Calculated properties

Within HSE06 hybrid DFT, CaY2Te3 in Immm is found to have a calculated E$_{gap}$ with SO coupling of 0.00 eV. monoclinic TlAuCl$_2$F$_2$ in No. 15 was studied in r2SCAN meta-GGA, where its r²SCAN energy gap without spin-orbit interaction equals 1.59 eV.